compound & space group & case & method & remark & E$_{vac}$ − E$_F$ [eV] \\
\hline
Au$_5$Al & - & (10$\bar{1}$0)-cut slab, film thickness ca. 13 Å, Miller–Bravais indices {11-20} in the underlying hexagonal lattice & r2SCAN & doubtful & 4.99 \\
Fe$_4$Pd$_3$Ni & C2/m, #12 & (010)-oriented surface, 6.8 Å thick film & r2SCAN & - & 4.23 \\